Formula & Case & Functional & Remark & Result \\
\hline
magnesium segregated at the Cu(001)∥TiN(001) coincidence interface & one solute atom per 0.83 nm², matched at 13:9 surface cells, rotated by 33.7°, TiN strained by 1.5% and 1.5% & DFT (r2SCAN) & not checked against measurements; an idealized interface, with no sites tried inside the TiN & free-surface segregation energy from a substitutional site in bulk Cu (negative if bound) (solute on the Cu fracture surface) -0.85 eV \\
In segregated at the Σ9 (114)[1-10] symmetric tilt grain boundary in fcc Cu & one solute atom per 1.08 nm² & DFT (r2SCAN) & not checked against measurements & free-surface segregation energy from a substitutional site in bulk Cu (negative if bound) (solute left where the cleavage finds it) -1.16 eV \\